Within binary-encounter-Bethe (BEB) theory on G0W0 levels//ωB97X-D3(BJ), gaseous Si(SiH3)F3 (name: trifluoro(silyl)silane) (remark: not checked against measurements) is found to have a total ionisation cross section σ<sub>ion</sub> for 200 eV electrons of 8.17 Å², a total ionisation cross section σ<sub>ion</sub> for 500 eV electrons of 5.09 Å² and a total ionisation cross section σ<sub>ion</sub> for 1000 eV electrons of 3.16 Å².